DFT results

| Crystal | Symmetry | System | Method | Remark | Work function [eV] |
|---|---|---|---|---|---|
| HfZrSe2Te2 | C2/m | sheet, 2 layers | r²SCAN+rVV10 | - | 5.01 |
| Y2C2IBr | - | substitutional selenium impurity at the bromine site in a sheet, substituted fraction x = 1/4 | PBE | doubtful | 5.06 |